DFT results

Calculations on MgTi₂Zr₃ (P4/mmm) with r2SCAN+SOC yield a formation energy of 0.0 eV/atom.
Calculations on A15 GeMo₃ with DFT-PBEsol yield a formation energy of -0.2 eV/atom. When it is measured, the formation enthalpy is -0.0544 eV/atom.